Within r²SCAN, orthorhombic Sc4BS3 [Cmmm] is found to have a Sc–B nearest-neighbor distance of 2.39 Å and a Sc–S nearest-neighbor distance of 2.59 Å.
cubic Fr2NaPuAt6 [Fm-3m] was studied in r2SCAN+rVV10, where its Na–At nearest-neighbor distance equals 3.14 Å, its Pu–At nearest-neighbor distance equals 3.15 Å and its Fr–At nearest-neighbor distance equals 4.45 Å.
monoclinic CsNaOsCl6 [C2] was studied in r2SCAN+rVV10, where its Os–Cl nearest-neighbor distance equals 2.33 Å, its Na–Cl nearest-neighbor distance equals 2.73 Å and its Cs–Cl nearest-neighbor distance equals 3.40 Å.
orthorhombic Ti3Ir2Pt [Cmmm] was studied in r²SCAN, where its Ti–Ir nearest-neighbor distance equals 2.71 Å and its Ti–Pt nearest-neighbor distance equals 2.73 Å.
TiMn3Pt12 [P4/mmm] was studied in r²SCAN, where its Mn–Pt nearest-neighbor distance equals 2.75 Å, its nearest-neighbour spacing d(Pt–Pt) equals 2.75 Å and its Ti–Pt nearest-neighbor distance equals 2.75 Å.
monoclinic Sr3Ga2Si4 [C2/m] was studied in r²SCAN, where its Ga–Si nearest-neighbor distance equals 2.46 Å, its nearest-neighbour spacing d(Si–Si) equals 2.48 Å and its Sr–Si nearest-neighbor distance equals 3.08 Å.
monoclinic Y4Pd2In5 [P2/m] was studied in r²SCAN, where its nearest-neighbour spacing d(Pd–Pd) equals 2.81 Å, its Pd–In nearest-neighbor distance equals 2.88 Å, its Y–Pd nearest-neighbor distance equals 2.88 Å and its nearest-neighbour spacing d(In–In) equals 2.99 Å.
orthorhombic Ni2ZrIn [Pmma] was studied in r²SCAN, where its nearest-neighbour spacing d(Ni–Ni) equals 2.44 Å, its Ni–Zr nearest-neighbor distance equals 2.53 Å and its Ni–In nearest-neighbor distance equals 2.58 Å.
monoclinic La3ZnSn3 [C2/m] was studied in r²SCAN, where its Zn–Sn nearest-neighbor distance equals 2.76 Å, its nearest-neighbour spacing d(Sn–Sn) equals 3.03 Å and its La–Sn nearest-neighbor distance equals 3.25 Å.
Within r2SCAN+rVV10, monoclinic C6H8BrNO [P21/c] is found to have a H–O nearest-neighbor distance of 0.99 Å, a H–N nearest-neighbor distance of 1.04 Å, a C–H nearest-neighbor distance of 1.08 Å, a C–O nearest-neighbor distance of 1.36 Å, a nearest-neighbour spacing d(C–C) of 1.38 Å and a H–Br nearest-neighbor distance of 2.19 Å.
Ti2VW [F-43m] was studied in r²SCAN, where its nearest-neighbour spacing d(Ti–Ti) equals 2.73 Å, its Ti–V nearest-neighbor distance equals 2.73 Å and its Ti–W nearest-neighbor distance equals 2.73 Å.
tetragonal Ca2MgSbN [P4/mmm] was studied in r²SCAN, where its Mg–N nearest-neighbor distance equals 2.15 Å, its Ca–N nearest-neighbor distance equals 2.45 Å and its Ca–Sb nearest-neighbor distance equals 3.26 Å.